{"formula": "Re", "sg": "No. 194", "case": "shear displacement of 1/3[1̄1̄23] across the (112̄2) slip plane", "xc": "LDA on r2SCAN geometries", "remark": "not checked against measurements", "unstable stacking-fault energy, relaxed only along the normal [mJ/m²]": 3068}
{"formula": "Ta", "sg": "No. 229", "case": "shear displacement of 1/2[11̄1] across the (110) slip plane", "xc": "RPBE on r2SCAN geometries", "remark": "not checked against measurements", "unstable stacking-fault energy, relaxed only along the normal [mJ/m²]": 695}
{"formula": "GeO₂", "sg": "No. 136", "case": "slip along [101̄] on the (101) plane, cut between adjacent atomic planes with a spacing of 0.74 Å", "xc": "LDA on r2SCAN geometries", "remark": "not checked against measurements", "unstable stacking-fault energy, relaxed only along the normal [mJ/m²]": 4201}
{"formula": "GaSb", "sg": "No. 216", "case": "shear displacement of 1/6[112̄] across the (111) slip plane, glide set, biaxially compressed by 2% parallel to the slip plane", "xc": "r2SCAN", "remark": "not checked against measurements", "unstable stacking-fault energy, relaxed only along the normal [mJ/m²]": 1188, "normalized displacement at the GSFE curve maximum, with atoms relaxed only normal to the fault plane": 0.5, "τ_max (relaxed only along the normal) [GPa]": 16.54, "generalised stacking fault energy at complete slip, with relaxation restricted to the normal direction [mJ/m²]": 45.6}
{"formula": "ZnS", "sg": "P63mc", "case": "slip by 1/3[2-1-10] on (0001), in the shuffle set", "xc": "r2SCAN", "remark": "not checked against measurements", "unstable stacking-fault energy, relaxed only along the normal [mJ/m²]": 977, "normalized displacement at the GSFE curve maximum, with atoms relaxed only normal to the fault plane": 0.5, "τ_max (relaxed only along the normal) [GPa]": 8.63}
{"formula": "PtAl₂", "sg": "No. 225", "case": "shear displacement of 1/2[11̄0] across the (111) slip plane, cut between adjacent atomic planes with a spacing of 1.71 Å", "xc": "LDA on r2SCAN geometries", "remark": "not checked against measurements", "unstable stacking-fault energy, relaxed only along the normal [mJ/m²]": 1377}
{"formula": "SiC", "sg": "No. 186", "case": "shear displacement of 1/3[21̄1̄0] across the (0001) slip plane, 4H polytype, shuffle set, 3% tensile strain normal to the slip plane, work against the constant normal stress included", "xc": "LDA on r2SCAN geometries", "remark": "not checked against measurements", "unstable stacking-fault energy, relaxed only along the normal [mJ/m²]": 3825}
{"formula": "Ag", "sg": "No. 225", "case": "shear displacement of 1/6[112̄] across the (111) slip plane, compressed by 3% perpendicular to the plane, with the work term for that constant stress included", "xc": "RPBE on r2SCAN geometries", "remark": "not checked against measurements", "unstable stacking-fault energy, relaxed only along the normal [mJ/m²]": 124, "generalised stacking fault energy at complete slip, with relaxation restricted to the normal direction [mJ/m²]": 25.2}
{"formula": "AlAs", "sg": "No. 216", "case": "shear displacement of 1/2[11̄0] across the (111) slip plane, shuffle set", "xc": "HSE06 on r2SCAN geometries", "remark": "not checked against measurements", "unstable stacking energy, atoms relaxed laterally as well as along the fault normal [mJ/m²]": 1127}
{"formula": "ZnTe", "sg": "No. 216", "case": "shear displacement of 1/2[11̄0] across the (111) slip plane, shuffle-type slip, interplanar direction extended by 3%, energy counted with the work against the fixed normal stress", "xc": "r2SCAN", "remark": "not checked against measurements", "unstable stacking energy, atoms relaxed laterally as well as along the fault normal [mJ/m²]": 688, "fractional slip displacement at the energy maximum, with lateral as well as normal relaxation": 0.5}
{"formula": "GaN", "sg": "F-43m", "case": "slip by 1/6[11-2] on (111), in the glide set, beside an intrinsic fault, as in twinning", "xc": "LDA on r2SCAN geometries", "remark": "not checked against measurements", "γ_us (normal relaxation only, referenced to perfect crystal) [mJ/m²]": 1875, "generalised planar fault energy at full slip, measured from the fault-free crystal, with relaxation restricted to the normal direction [mJ/m²]": -46.1}
{"formula": "AlSb", "sg": "No. 216", "case": "shear displacement of 1/2[11̄0] across the (111) slip plane, shuffle plane, 2% in-plane biaxial compression", "xc": "HSE06 on r2SCAN geometries", "remark": "not checked against measurements", "unstable stacking energy, atoms relaxed laterally as well as along the fault normal [mJ/m²]": 882}